rock-salt HfC, ε$_{biax}$ = +1% in the (110) plane by PBEsol => density 12.77 g/cm³, mean distance to the nearest neighbour 2.308 Å, shortest distance from C to its first shell of neighbours 2.308 Å, longest distance from C to its first shell of neighbours 2.326 Å, strain normal to the (110) plane -0.522 %; vs measured: unstrained HfC (fcc, Fm-3m): density 12.3 g/cm³
tetragonal Mg$_{2}$Co$_{3}$Cu$_{3}$C$_{2}$ [No. 115] by r²SCAN (remark: doubtful: a missing or small moment may come from starting with too little spin, or none) => density 6.553 g/cm³, mean distance to the nearest neighbour 2.053 Å, lattice constant a 3.830 Å, lattice constant c 7.603 Å, mean distance from the Cu site to its 2 nearest neighbours 1.921 Å
tetragonal InBi [No. 123] by PBEsol => density 9.393 g/cm³, mean distance to the nearest neighbour 3.400 Å, lattice constant a 3.400 Å, lattice constant c 4.953 Å, mean distance from the Bi site to its 14 nearest neighbours 3.630 Å
cubic Li$_{2}$AgAl [No. 225] by LDA => density 4.393 g/cm³, mean distance to the nearest neighbour 2.633 Å, lattice constant a 6.081 Å, mean distance from the Al site to its 8 nearest neighbours 2.633 Å
tetragonal YSiGeNbS$_{8}$ [No. 119] by LDA => density 3.557 g/cm³, mean distance to the nearest neighbour 2.239 Å, lattice constant a 8.250 Å, lattice constant c 7.395 Å, mean distance from the S site to its first shell of neighbours 2.163 Å
Pb5S2Se2Te [I-4m2], at 0.5 GPa by PBEsol => density 7.337 g/cm³, mean distance to the nearest neighbour 2.868 Å, shortest distance from Te to its first shell of neighbours 3.097 Å, longest distance from Te to its first shell of neighbours 3.097 Å, change in volume -18.67 %
trigonal MgCd$_{5}$S$_{6}$ [No. 156] by PBEsol => density 4.410 g/cm³, mean distance to the nearest neighbour 2.504 Å, lattice constant a 4.113 Å, lattice constant c 20.02 Å, mean distance from the S site to its 4 nearest neighbours 2.514 Å
SrCrO4 [I41/amd] by PBEsol => density 3.685 g/cm³, mean distance to the nearest neighbour 1.794 Å, lattice constant a 7.525 Å, lattice constant c 6.481 Å, mean distance from the Sr site to its 8 nearest neighbours 2.563 Å; vs measured: SrCrO4 (monoclinic, P21/c): density 3.895 g/cm³ (288 K)
tetragonal PtCoAl$_{4}$ [No. 97] by PBE => density 6.554 g/cm³, mean distance to the nearest neighbour 2.554 Å, lattice constant a 5.939 Å, lattice constant c 5.200 Å, mean distance from the Co site to its 10 nearest neighbours 2.563 Å
Cs2LiAsBr6 [P4/mmm] by PBEsol => density 4.367 g/cm³, mean distance to the nearest neighbour 2.811 Å, lattice constant a 5.300 Å, lattice constant c 11.20 Å, mean distance from the As site to its 6 nearest neighbours 2.625 Å
AlInGa6Sb8 [F-43m], +2% biaxial strain in the (110) plane by r²SCAN => density 5.204 g/cm³, mean distance to the nearest neighbour 2.686 Å, shortest distance from In to its first shell of neighbours 2.790 Å, longest distance from In to its first shell of neighbours 2.807 Å, strain normal to the (110) plane -1.025 %
orthorhombic Hf$_{3}$Si$_{3}$P$_{8}$ [No. 44] by r²SCAN => density 5.170 g/cm³, mean distance to the nearest neighbour 2.346 Å, lattice constant a 7.124 Å, lattice constant b 7.637 Å, lattice constant c 10.24 Å, mean distance from the P site to its first shell of neighbours 2.475 Å
SiSn [P3m1] by PBEsol => density 4.562 g/cm³, mean distance to the nearest neighbour 2.511 Å, lattice constant a 4.203 Å, lattice constant c 13.97 Å, mean distance from the Sn site to its 4 nearest neighbours 2.670 Å
HfPtS2Se2 [P3m1] by PBE+D3(BJ) => density 7.610 g/cm³, mean distance to the nearest neighbour 2.510 Å, lattice constant a 3.643 Å, lattice constant c 22.61 Å, mean distance from the Hf site to its 6 nearest neighbours 2.599 Å
monoclinic Sc$_{5}$YN$_{6}$ [No. 10] by PBEsol => density 4.715 g/cm³, mean distance to the nearest neighbour 2.237 Å, lattice constant a 5.559 Å, lattice constant b 3.208 Å, lattice constant c 7.856 Å, β of the conventional cell 90.02 °
orthorhombic InAl$_{2}$As$_{2}$Sb [No. 44] by PBEsol => density 4.610 g/cm³, mean distance to the nearest neighbour 2.525 Å, lattice constant a 4.204 Å, lattice constant b 12.69 Å, lattice constant c 5.947 Å, mean distance from the In site to its 4 nearest neighbours 2.704 Å
orthorhombic TiFePtNi [No. 47] by PBE => density 11.23 g/cm³, mean distance to the nearest neighbour 2.633 Å, lattice constant a 3.712 Å, lattice constant b 3.736 Å, lattice constant c 3.812 Å, mean distance from the Ti site to its 12 nearest neighbours 2.654 Å
hexagonal ZrN [No. 194] by LDA => density 7.229 g/cm³, mean distance to the nearest neighbour 2.299 Å, lattice constant a 3.153 Å, lattice constant c 5.614 Å, shortest distance from Zr to another atom 2.299 Å; vs measured: ZrN (cubic, Fm-3m): density 7.3 g/cm³ (293 K)
trigonal Al$_{2}$TeSe [No. 156] by r²SCAN+D3(BJ) => density 3.873 g/cm³, mean distance to the nearest neighbour 2.544 Å, lattice constant a 3.912 Å, mean distance from the Al site to its 4 nearest neighbours 2.561 Å
trigonal YSc$_{2}$Ga$_{3}$N$_{6}$ [No. 156] by PBEsol => density 6.040 g/cm³, mean distance to the nearest neighbour 2.191 Å, lattice constant a 3.152 Å, lattice constant c 15.09 Å, mean distance from the Ga site to its 6 nearest neighbours 2.170 Å
hexagonal Mn$_{2}$PdNiSb$_{2}$ [No. 189] by PBEsol => density 8.640 g/cm³, mean distance to the nearest neighbour 2.600 Å, lattice constant a 6.670 Å, lattice constant c 7.758 Å, mean distance from the Pd site to its 12 nearest neighbours 2.888 Å
tetragonal Fe$_{4}$CoMnNi$_{2}$ [No. 123] by PBE => density 8.142 g/cm³, mean distance to the nearest neighbour 2.467 Å, lattice constant a 4.084 Å, lattice constant c 5.560 Å, mean distance from the Mn site to its 10 nearest neighbours 2.527 Å
SnC [R3m] by rev-vdW-DF2 => density 6.241 g/cm³, mean distance to the nearest neighbour 2.169 Å, lattice constant a 3.568 Å, lattice constant c 18.92 Å, mean distance from the Sn site to its 3 nearest neighbours 2.169 Å
Na2H2OTe [Pm] by LDA => density 3.055 g/cm³, mean distance to the nearest neighbour 1.635 Å, lattice constant a 4.020 Å, lattice constant b 4.275 Å, lattice constant c 6.193 Å, β of the conventional cell 101.9 °
tetragonal BaAl$_{2}$ZrO$_{6}$ [No. 121] by r²SCAN => density 5.861 g/cm³, mean distance to the nearest neighbour 2.017 Å, lattice constant a 5.312 Å, lattice constant c 7.602 Å, mean distance from the Zr site to its 4 nearest neighbours 2.130 Å
tetragonal NaLiBr$_{2}$ [No. 123] by PBEsol => density 3.391 g/cm³, mean distance to the nearest neighbour 2.852 Å, lattice constant a 4.036 Å, lattice constant c 5.705 Å, mean distance from the Br site to its 6 nearest neighbours 2.853 Å
tetragonal HfTaNbC$_{3}$ [No. 107] by LDA => density 12.15 g/cm³, mean distance to the nearest neighbour 2.210 Å, lattice constant a 3.158 Å, lattice constant c 13.38 Å, mean distance from the Hf site to its 6 nearest neighbours 2.242 Å
rhombohedral GeAs$_{2}$S$_{2}$Te$_{2}$ [No. 166] by rev-vdW-DF2 => density 5.573 g/cm³, mean distance to the nearest neighbour 2.754 Å, lattice constant a 3.939 Å, lattice constant c 36.04 Å, mean distance from the As site to its 3 nearest neighbours 2.796 Å
SnSi3O8 [C2/m], C2/m order by r²SCAN => density 5.190 g/cm³, mean distance to the nearest neighbour 1.800 Å, lattice constant a 8.613 Å, lattice constant b 5.654 Å, lattice constant c 9.583 Å, β of the conventional cell 114.8 °
CuSnO2 [P4mm] by PBE+D3(BJ) => density 5.831 g/cm³, mean distance to the nearest neighbour 2.032 Å, lattice constant a 3.848 Å, lattice constant c 4.121 Å, mean distance from the Cu site to its 4 nearest neighbours 1.955 Å
cubic KRhIn [No. 216] by PBE => density 5.346 g/cm³, mean distance to the nearest neighbour 2.959 Å, lattice constant a 6.833 Å, mean distance from the Rh site to its 8 nearest neighbours 2.959 Å
rhombohedral MgZn$_{5}$S$_{6}$ [No. 146] by PBEsol => density 3.799 g/cm³, mean distance to the nearest neighbour 2.330 Å, lattice constant a 6.623 Å, lattice constant c 18.76 Å, mean distance from the S site to its 4 nearest neighbours 2.344 Å